First-principles data

tetragonal LiRhSn4 (space group I4/mcm), crystal structure from r2SCAN | r²SCAN + Boltzmann transport with a constant relaxation time (remark: this method missed its lab check on Hall coefficients for a constant mean free path; a component's sign depends on the scattering that is assumed; may not be converged; so anisotropic that a polycrystal's value can lie far from the mean) | low-field ordinary Hall constant at 295 K for a field applied along the a direction (positive if hole-like) 0.475 ×10⁻¹⁰ m³/C | low-field ordinary Hall coefficient RH at 295 K for B ∥ c -2.16 ×10⁻¹⁰ m³/C | orientation-averaged normal Hall coefficient at 295 K (low field, negative for n-type conduction) -0.403 ×10⁻¹⁰ m³/C
tetragonal BaGe3Ir (space group I4mm), crystal structure from r2SCAN | r²SCAN + Boltzmann transport with a constant mean free path (remark: this method missed its lab check; the mean Hall coefficient's sign depends on the scattering that is assumed; the bands' parts of the mean Hall coefficient nearly cancel, so unequal scattering could change even its sign) | low-field ordinary Hall constant at 295 K for a field applied along the a direction (positive if hole-like) -1.39 ×10⁻¹⁰ m³/C | low-field ordinary Hall coefficient RH at 295 K for B ∥ c 2.76 ×10⁻¹⁰ m³/C | orientation-averaged normal Hall coefficient at 295 K (low field, negative for n-type conduction) -0.004 ×10⁻¹⁰ m³/C
orthorhombic Hf5In4Rh2 (space group Pbam), relaxed using the r2SCAN functional, c the shortest axis and b the longest | HSE06 + Boltzmann transport with a constant mean free path (remark: the same calculation in r2SCAN missed its lab check; the mean Hall coefficient's sign depends on the scattering that is assumed; may not be converged; so anisotropic that a polycrystal's value can lie far from the mean) | low-field ordinary Hall constant at 295 K for a field applied along the a direction (positive if hole-like) -5.62 ×10⁻¹⁰ m³/C | ordinary RH at 295 K (H ∥ b, low-field limit, negative if electron-like) -5.12 ×10⁻¹⁰ m³/C | low-field ordinary Hall coefficient RH at 295 K for B ∥ c 1.08 ×10⁻¹⁰ m³/C | orientation-averaged normal Hall coefficient at 295 K (low field, negative for n-type conduction) -3.22 ×10⁻¹⁰ m³/C
HfSn (space group P213), r2SCAN structure | r²SCAN + Boltzmann transport with a constant mean free path (remark: this method missed its lab check; the lattice has imaginary phonons at 295 K in one or more functionals) | weak-field ordinary Hall coefficient at 295 K 1.95 ×10⁻¹⁰ m³/C
beta-LiSn, crystal structure from r2SCAN | r²SCAN + Boltzmann transport with a constant relaxation time (remark: this method missed its lab check on Hall coefficients for a constant mean free path) | low-field ordinary Hall constant at 295 K for a field applied along the a direction (positive if hole-like) 8.20 ×10⁻¹⁰ m³/C | low-field ordinary Hall coefficient RH at 295 K for B ∥ c 3.24 ×10⁻¹⁰ m³/C | orientation-averaged normal Hall coefficient at 295 K (low field, negative for n-type conduction) 6.55 ×10⁻¹⁰ m³/C
ZrBe2 (space group P6/mmm), r2SCAN structure | r²SCAN + spin-orbit coupling + Boltzmann transport with a constant relaxation time (remark: the same calculation in r2SCAN missed its lab check on Hall coefficients for a constant mean free path; the lattice has imaginary phonons at 295 K in one or more functionals) | low-field ordinary Hall constant at 295 K for a field applied along the a direction (positive if hole-like) 0.610 ×10⁻¹⁰ m³/C | low-field ordinary Hall coefficient RH at 295 K for B ∥ c 4.05 ×10⁻¹⁰ m³/C | orientation-averaged normal Hall coefficient at 295 K (low field, negative for n-type conduction) 1.76 ×10⁻¹⁰ m³/C
orthorhombic AuLa (space group Pnma), r2SCAN-relaxed structure, b < c < a | PBEsol + Boltzmann transport with a constant relaxation time (remark: the same calculation in r2SCAN missed its lab check on Hall coefficients for a constant mean free path; a component's sign depends on the scattering that is assumed) | low-field ordinary Hall constant at 295 K for a field applied along the a direction (positive if hole-like) 6.64 ×10⁻¹⁰ m³/C | ordinary RH at 295 K (H ∥ b, low-field limit, negative if electron-like) -2.71 ×10⁻¹⁰ m³/C | low-field ordinary Hall coefficient RH at 295 K for B ∥ c -8.17 ×10⁻¹⁰ m³/C | orientation-averaged normal Hall coefficient at 295 K (low field, negative for n-type conduction) -1.41 ×10⁻¹⁰ m³/C
tetragonal In8IrLa2 (space group P4/mmm), crystal structure from r2SCAN | LAK + Boltzmann transport with a constant mean free path (remark: the same calculation in r2SCAN missed its lab check; so anisotropic that a polycrystal's value can lie far from the mean) | low-field ordinary Hall constant at 295 K for a field applied along the a direction (positive if hole-like) -4.07 ×10⁻¹⁰ m³/C | low-field ordinary Hall coefficient RH at 295 K for B ∥ c -4.82 ×10⁻¹⁰ m³/C | orientation-averaged normal Hall coefficient at 295 K (low field, negative for n-type conduction) -4.32 ×10⁻¹⁰ m³/C
BaPdSn3 (space group I4mm), r2SCAN structure | LAK + Boltzmann transport with a constant relaxation time (remark: the same calculation in r2SCAN missed its lab check on Hall coefficients for a constant mean free path; a component's sign depends on the scattering that is assumed) | low-field ordinary Hall constant at 295 K for a field applied along the a direction (positive if hole-like) 3.04 ×10⁻¹⁰ m³/C | low-field ordinary Hall coefficient RH at 295 K for B ∥ c 5.72 ×10⁻¹⁰ m³/C | orientation-averaged normal Hall coefficient at 295 K (low field, negative for n-type conduction) 3.93 ×10⁻¹⁰ m³/C
chalcopyrite CuSe2Tl, crystal structure from r2SCAN | HSE06 + Boltzmann transport with a constant mean free path (remark: the same calculation in r2SCAN missed its lab check; its Fermi surface is small, so slight doping could change this greatly; it has a gap, or nearly one, in some functional, so may be no metal) | low-field ordinary Hall constant at 295 K for a field applied along the a direction (positive if hole-like) -8330 ×10⁻¹⁰ m³/C | low-field ordinary Hall coefficient RH at 295 K for B ∥ c -19700 ×10⁻¹⁰ m³/C | orientation-averaged normal Hall coefficient at 295 K (low field, negative for n-type conduction) -12100 ×10⁻¹⁰ m³/C
hexagonal S2SnTa (space group P6_3/mmc), crystal structure from r2SCAN | r²SCAN + Boltzmann transport with a constant relaxation time (remark: this method missed its lab check on Hall coefficients for a constant mean free path; may not be converged; so anisotropic that a polycrystal's value can lie far from the mean) | low-field ordinary Hall constant at 295 K for a field applied along the a direction (positive if hole-like) 2.33 ×10⁻¹⁰ m³/C | low-field ordinary Hall coefficient RH at 295 K for B ∥ c 0.043 ×10⁻¹⁰ m³/C | orientation-averaged normal Hall coefficient at 295 K (low field, negative for n-type conduction) 1.57 ×10⁻¹⁰ m³/C
rhombohedral As3Sn4 (space group R-3m), crystal structure from r2SCAN | HSE06 + Boltzmann transport with a constant mean free path (remark: the same calculation in r2SCAN missed its lab check; without dispersion, so weakly bound layers or chains may lie too far apart; the mean Hall coefficient's sign depends on the scattering that is assumed) | low-field ordinary Hall constant at 295 K for a field applied along the a direction (positive if hole-like) 3.43 ×10⁻¹⁰ m³/C | low-field ordinary Hall coefficient RH at 295 K for B ∥ c 3.20 ×10⁻¹⁰ m³/C | orientation-averaged normal Hall coefficient at 295 K (low field, negative for n-type conduction) 3.35 ×10⁻¹⁰ m³/C
hexagonal BaSn5 (space group P6/mmm), crystal structure from r2SCAN | r²SCAN + Boltzmann transport with a constant relaxation time (remark: this method missed its lab check on Hall coefficients for a constant mean free path; so anisotropic that a polycrystal's value can lie far from the mean) | low-field ordinary Hall constant at 295 K for a field applied along the a direction (positive if hole-like) 1.99 ×10⁻¹⁰ m³/C | low-field ordinary Hall coefficient RH at 295 K for B ∥ c -0.774 ×10⁻¹⁰ m³/C | orientation-averaged normal Hall coefficient at 295 K (low field, negative for n-type conduction) 1.07 ×10⁻¹⁰ m³/C
hexagonal Nb3S4 (space group P6_3/m), crystal structure from r2SCAN | HSE06 + Boltzmann transport with a constant mean free path (remark: the same calculation in r2SCAN missed its lab check; the mean Hall coefficient's sign depends on the scattering that is assumed; so anisotropic that a polycrystal's value can lie far from the mean) | low-field ordinary Hall constant at 295 K for a field applied along the a direction (positive if hole-like) 0.967 ×10⁻¹⁰ m³/C | low-field ordinary Hall coefficient RH at 295 K for B ∥ c 20.5 ×10⁻¹⁰ m³/C | orientation-averaged normal Hall coefficient at 295 K (low field, negative for n-type conduction) 7.47 ×10⁻¹⁰ m³/C
CaMgPb (space group Pnma), r2SCAN structure, axes b < a < c | HSE06 + Boltzmann transport with a constant relaxation time (remark: the same calculation in r2SCAN missed its lab check on Hall coefficients for a constant mean free path; its Fermi surface is small, so slight doping could change this greatly) | low-field ordinary Hall constant at 295 K for a field applied along the a direction (positive if hole-like) -365 ×10⁻¹⁰ m³/C | ordinary RH at 295 K (H ∥ b, low-field limit, negative if electron-like) 1000 ×10⁻¹⁰ m³/C | low-field ordinary Hall coefficient RH at 295 K for B ∥ c 726 ×10⁻¹⁰ m³/C | orientation-averaged normal Hall coefficient at 295 K (low field, negative for n-type conduction) 455 ×10⁻¹⁰ m³/C
tetragonal PdSb3Zr2 (space group P-4m2), crystal structure from r2SCAN | r²SCAN + spin-orbit coupling + Boltzmann transport with a constant mean free path (remark: the same calculation in r2SCAN missed its lab check; a component's sign depends on the scattering that is assumed; so anisotropic that a polycrystal's value can lie far from the mean) | low-field ordinary Hall constant at 295 K for a field applied along the a direction (positive if hole-like) 4.76 ×10⁻¹⁰ m³/C | low-field ordinary Hall coefficient RH at 295 K for B ∥ c 1.80 ×10⁻¹⁰ m³/C | orientation-averaged normal Hall coefficient at 295 K (low field, negative for n-type conduction) 3.77 ×10⁻¹⁰ m³/C
cubic CdNNi3 (space group Pm-3m), crystal structure from r2SCAN | r²SCAN + spin-orbit coupling + Boltzmann transport with a constant relaxation time (remark: the same calculation in r2SCAN missed its lab check on Hall coefficients for a constant mean free path; the mean Hall coefficient's sign depends on the scattering that is assumed) | weak-field ordinary Hall coefficient at 295 K -0.728 ×10⁻¹⁰ m³/C
rhombohedral Pd3Se2Tl2 (space group R-3m), crystal structure from r2SCAN | PBEsol + Boltzmann transport with a constant mean free path (remark: the same calculation in r2SCAN missed its lab check) | low-field ordinary Hall constant at 295 K for a field applied along the a direction (positive if hole-like) 0.303 ×10⁻¹⁰ m³/C | low-field ordinary Hall coefficient RH at 295 K for B ∥ c -2.13 ×10⁻¹⁰ m³/C | orientation-averaged normal Hall coefficient at 295 K (low field, negative for n-type conduction) -0.510 ×10⁻¹⁰ m³/C
La2BiN (space group P4/nmm), r2SCAN structure | r²SCAN + Boltzmann transport with a constant mean free path (remark: this method missed its lab check; without dispersion, so weakly bound layers or chains may lie too far apart; its Fermi surface is small, so slight doping could change this greatly; it has a gap, or nearly one, in some functional, so may be no metal; the bands' parts of the mean Hall coefficient nearly cancel, so unequal scattering could change even its sign) | low-field ordinary Hall constant at 295 K for a field applied along the a direction (positive if hole-like) 309 ×10⁻¹⁰ m³/C | low-field ordinary Hall coefficient RH at 295 K for B ∥ c -948 ×10⁻¹⁰ m³/C | orientation-averaged normal Hall coefficient at 295 K (low field, negative for n-type conduction) -110 ×10⁻¹⁰ m³/C
Y3Ge5 (space group Fdd2), r2SCAN structure, axes a < c < b | r²SCAN + spin-orbit coupling + Boltzmann transport with a constant relaxation time (remark: the same calculation in r2SCAN missed its lab check on Hall coefficients for a constant mean free path; a component's sign depends on the scattering that is assumed; so anisotropic that a polycrystal's value can lie far from the mean) | low-field ordinary Hall constant at 295 K for a field applied along the a direction (positive if hole-like) 1.22 ×10⁻¹⁰ m³/C | ordinary RH at 295 K (H ∥ b, low-field limit, negative if electron-like) -0.701 ×10⁻¹⁰ m³/C | low-field ordinary Hall coefficient RH at 295 K for B ∥ c 8.77 ×10⁻¹⁰ m³/C | orientation-averaged normal Hall coefficient at 295 K (low field, negative for n-type conduction) 3.10 ×10⁻¹⁰ m³/C
Cr3Si-type Mo3Sn | r²SCAN + Boltzmann transport with electron-phonon scattering (remark: this method missed its lab check on Hall coefficients for a constant mean free path) | weak-field ordinary Hall coefficient at 295 K 0.883 ×10⁻¹⁰ m³/C | Hall mobility limited by electron-phonon scattering at T = 295 K 5.0 cm²/Vs
tetragonal As2Pd2Sr (space group I4/mmm), crystal structure from r2SCAN | r²SCAN + spin-orbit coupling + Boltzmann transport with a constant relaxation time (remark: the same calculation in r2SCAN missed its lab check on Hall coefficients for a constant mean free path; a component's sign depends on the scattering that is assumed) | low-field ordinary Hall constant at 295 K for a field applied along the a direction (positive if hole-like) 0.297 ×10⁻¹⁰ m³/C | low-field ordinary Hall coefficient RH at 295 K for B ∥ c -0.725 ×10⁻¹⁰ m³/C | orientation-averaged normal Hall coefficient at 295 K (low field, negative for n-type conduction) -0.044 ×10⁻¹⁰ m³/C
monoclinic BaTl4 (space group C2/m), r2SCAN-relaxed structure, b < c < a | PBEsol + Boltzmann transport with a constant relaxation time (remark: the same calculation in r2SCAN missed its lab check on Hall coefficients for a constant mean free path) | orientation-averaged normal Hall coefficient at 295 K (low field, negative for n-type conduction) 0.628 ×10⁻¹⁰ m³/C
orthorhombic MoPt2 (space group Immm), crystal structure from r²SCAN, cell edges a, b, c in order of increasing length | PBEsol + Boltzmann transport with a constant relaxation time (remark: the same calculation in r2SCAN missed its lab check on Hall coefficients for a constant mean free path; the lattice has imaginary phonons at 295 K in one or more functionals; so anisotropic that a polycrystal's value can lie far from the mean) | low-field ordinary Hall constant at 295 K for a field applied along the a direction (positive if hole-like) 4.07 ×10⁻¹⁰ m³/C | ordinary RH at 295 K (H ∥ b, low-field limit, negative if electron-like) 0.978 ×10⁻¹⁰ m³/C | low-field ordinary Hall coefficient RH at 295 K for B ∥ c 1.84 ×10⁻¹⁰ m³/C | orientation-averaged normal Hall coefficient at 295 K (low field, negative for n-type conduction) 2.30 ×10⁻¹⁰ m³/C
cubic Laves phase Be2Cu, crystal structure from r2SCAN | LAK + Boltzmann transport with a constant mean free path (remark: the same calculation in r2SCAN missed its lab check; the mean Hall coefficient's sign depends on the scattering that is assumed) | weak-field ordinary Hall coefficient at 295 K 0.357 ×10⁻¹⁰ m³/C
SrGa2 (space group P6/mmm) | PBEsol + Boltzmann transport with electron-phonon scattering (remark: the same calculation in r2SCAN missed its lab check on Hall coefficients for a constant mean free path; so anisotropic that a polycrystal's value can lie far from the mean) | low-field ordinary Hall constant at 295 K for a field applied along the a direction (positive if hole-like) -5.83 ×10⁻¹⁰ m³/C | low-field ordinary Hall coefficient RH at 295 K for B ∥ c 10.6 ×10⁻¹⁰ m³/C | orientation-averaged normal Hall coefficient at 295 K (low field, negative for n-type conduction) -0.357 ×10⁻¹⁰ m³/C
monoclinic As2Mo (space group C2/m), r2SCAN-relaxed structure, b < c < a | r²SCAN + Boltzmann transport with a constant relaxation time (remark: this method missed its lab check on Hall coefficients for a constant mean free path; a component's sign depends on the scattering that is assumed; so anisotropic that a polycrystal's value can lie far from the mean) | orientation-averaged normal Hall coefficient at 295 K (low field, negative for n-type conduction) -0.701 ×10⁻¹⁰ m³/C
rock salt LaSb, crystal structure from r2SCAN | HSE06 + Boltzmann transport with a constant relaxation time (remark: the same calculation in r2SCAN missed its lab check on Hall coefficients for a constant mean free path; without dispersion, so weakly bound layers or chains may lie too far apart; its Fermi surface is small, so slight doping could change this greatly) | weak-field ordinary Hall coefficient at 295 K -82.7 ×10⁻¹⁰ m³/C
B2 TiRh (space group Pm-3m), r2SCAN structure | LAK + Boltzmann transport with a constant relaxation time (remark: the same calculation in r2SCAN missed its lab check on Hall coefficients for a constant mean free path; the lattice has imaginary phonons at 295 K in one or more functionals) | weak-field ordinary Hall coefficient at 295 K -0.521 ×10⁻¹⁰ m³/C
hexagonal Ge2Ni3Sr (space group P6_3/mmc), crystal structure from r2SCAN | PBEsol + Boltzmann transport with a constant mean free path (remark: the same calculation in r2SCAN missed its lab check; so anisotropic that a polycrystal's value can lie far from the mean) | low-field ordinary Hall constant at 295 K for a field applied along the a direction (positive if hole-like) 4.43 ×10⁻¹⁰ m³/C | low-field ordinary Hall coefficient RH at 295 K for B ∥ c 0.364 ×10⁻¹⁰ m³/C | orientation-averaged normal Hall coefficient at 295 K (low field, negative for n-type conduction) 3.08 ×10⁻¹⁰ m³/C
tetragonal Hf3Sb (space group I-4), crystal structure from r2SCAN | PBEsol + Boltzmann transport with a constant mean free path (remark: the same calculation in r2SCAN missed its lab check; so anisotropic that a polycrystal's value can lie far from the mean) | low-field ordinary Hall constant at 295 K for a field applied along the a direction (positive if hole-like) -6.43 ×10⁻¹⁰ m³/C | low-field ordinary Hall coefficient RH at 295 K for B ∥ c 0.574 ×10⁻¹⁰ m³/C | orientation-averaged normal Hall coefficient at 295 K (low field, negative for n-type conduction) -4.09 ×10⁻¹⁰ m³/C
tetragonal AlCuPt2 (space group P4/mmm) | r²SCAN + Boltzmann transport with electron-phonon scattering (remark: this method missed its lab check on Hall coefficients for a constant mean free path) | low-field ordinary Hall constant at 295 K for a field applied along the a direction (positive if hole-like) 4.18 ×10⁻¹⁰ m³/C | low-field ordinary Hall coefficient RH at 295 K for B ∥ c 10.4 ×10⁻¹⁰ m³/C | orientation-averaged normal Hall coefficient at 295 K (low field, negative for n-type conduction) 6.27 ×10⁻¹⁰ m³/C | μ_Hall (295 K, e-ph scattering only, from direction-averaged quantities) 58 cm²/Vs